Simulation summary

Gd3Cu4Sn4 (Immm) / r2SCAN meta-GGA / average interband ε₂ between 800 and 2500 nm 22
SbTe₇Y₄ (#115) / r2SCAN+rVV10 / average interband ε₂ between 800 and 2500 nm 5.4